{"compound": "Y₂MgSe₄", "space_group": "Fd3̄m", "system": "(111) facet, outermost layer a half-occupied layer of Y, subsurface Mg, from the bulk band edges", "method": "r²SCAN+rVV10", "ionization potential [eV]": 5.2}